Calculated properties

MgZnH$_{2}$F$_{2}$ (space group Cmmm) was studied in r2SCAN+rVV10, where its calculated lowest direct bandgap equals 1.554 eV.

Within SevenNet-0 (machine-learned potential), Al$_{2}$AsSb (space group R3m) (uniaxial ε_[11$\bar{2}$0] = +3%, ε$_{⊥}$ = 0) is found to have a lowest optical phonon frequency at Γ (imaginary shown as negative) of 67.39 1/cm.

Within r2SCAN meta-GGA, perovskite strontium molybdate(IV) (space group Pm$\bar{3}$m) (under 2 GPa) is found to have a density of states within about 0.2 eV of the Fermi energy of 0.352 states/eV per atom.

Within DFT-LDA, manganese(II) telluride (space group P6$_{3}$/mmc) (under 6 GPa) (remark: doubtful) is found to have a density of states within about 0.2 eV of the Fermi energy of 0.461 states/eV per atom.

An atomically thin sheet of MoWTe$_{4}$ was studied in GGA-PBEsol, where its CBM depth below vacuum equals 3.67 eV.

tetragonal ordered Ba0.5Sr0.5HfO3 (space group P4/mmm, No. 123) (+0.8% (001) biaxial strain) was studied in PET-MAD-S 1.6 (machine-learned potential), where its V/N equals 14.4 A^3/atom.

ZnGaS$_{2}$Cl (space group P2/m) was studied in MACE-MPA-0 (machine-learned potential), where its G$_{Hill}$ equals 15.73 GPa and its E$_{VRH}$ equals 42.10 GPa.

Within GGA-PBEsol, MoSi2-type TaNi$_{2}$ (under 6 GPa) is found to have a calculated electronic band gap of 0.00 eV.